Calculated properties

Compound; Case; Method; Remark; Result
β-Si3N4(0001) with 6.0 Si-H and 6.0 NH per nm²; Hf atom (bonded to H and 4 Cl) of intact adsorbed HfCl4, adsorbed at a surface density of 0.67 × 10¹⁴ per cm²; r2SCAN ΔSCF on r2SCAN+rVV10 geometries; "not checked against measurements; less sure for a transition metal in a compound"; initial-state part of the Hf 4f7/2 shift (relative to Hf bonded to 4 Cl in gaseous HfCl4) -0.48 eV
bare zinc-blende ZnS(110); Hf atom (bonded to 4 Cl, and to 2 S and Zn of the surface) of intact adsorbed HfCl4, adsorbed at a surface density of 0.82 × 10¹⁴ per cm²; r2SCAN ΔSCF on r2SCAN+rVV10 geometries; "not checked against measurements; less sure for a transition metal in a compound"; initial-state part of the Hf 4f7/2 shift (relative to Hf bonded to 4 Cl in gaseous HfCl4) 0.07 eV
H_fcc/Ru(0001) at θ_H = 1; "Hf atom (in a molecule with no bond to the surface; bonded to 3 N and 5 C) of intact adsorbed HfCp(NMe2)3, adsorbed at a surface density of 0.99 × 10¹⁴ per cm²"; r2SCAN ΔSCF on r2SCAN+rVV10 geometries; "not checked against measurements; at best metastable, as a reacted form is lower; less sure for a transition metal in a compound"; initial-state part of the Hf 4f7/2 shift (relative to Hf bonded to 3 N and 5 C in gaseous HfCp(NMe2)3, after adding the adsorbate-free surface's work function) 0.89 eV
hydroxylated (-111) face of monoclinic-phase HfO2 bearing 2.3 terminal and 2.3 bridging OH groups per square nanometer; "surface Hf atom (bonded to 6 O, and to Cl of the adsorbate; 1.5 Å below the adsorbate-free surface's top heavy atom) beside intact adsorbed SiCl2, adsorbed at a surface density of 0.76 × 10¹⁴ per cm²"; r2SCAN ΔSCF on r2SCAN+rVV10 geometries; "its lab check passed, but had no case like this; at best metastable, as a reacted form is lower; less sure for a transition metal in a compound"; initial-state part of the Hf 4f7/2 shift (relative to the substrate's own line) 0.20 eV